First-principles data

c-BN
functional: DFT-LDA
relative energy E$_{rel}$ (reference: P63/mmc structure): -63.10 meV atom⁻¹

InS (space group P63/mmc), started as NiAs type
functional: DFT (PBEsol)
remark: doubtful: it includes the strain energy of another functional's geometry
relative energy E$_{rel}$ (reference: P63/mmc structure): 109.2 meV atom⁻¹

SrO (space group P4/nmm)
functional: MACE-MPA-0 (machine-learned potential)
relative energy E$_{rel}$ (reference: P63/mmc structure): 221.0 meV atom⁻¹

3R graphite (C), C2/m before relaxation
functional: DFT (PBE)
remark: doubtful: it includes the strain energy of another functional's geometry
relative energy E$_{rel}$ (reference: P63/mmc structure): -0.18 meV atom⁻¹

NaCl-type GaTe
functional: DFT (PBE)
remark: doubtful: it includes the strain energy of another functional's geometry
relative energy E$_{rel}$ (reference: P63/mmc structure): 139.1 meV atom⁻¹

MoP (space group P63/mmc), started as NiAs type
functional: DFT-LDA
remark: doubtful: it includes the strain energy of another functional's geometry
relative energy E$_{rel}$ (reference: P63/mmc structure): 31.85 meV atom⁻¹

cubic SrTiO3 (space group Pm-3m)
functional: PBE+rVV10L+U
remark: doubtful: it includes the strain energy of another functional's geometry
relative energy E$_{rel}$ (reference: P63/mmc structure): -52.64 meV atom⁻¹

BrCu-IV (space group P4/nmm)
functional: PBE+D3(BJ)
relative energy E$_{rel}$ (reference: P63/mmc structure): -34.94 meV atom⁻¹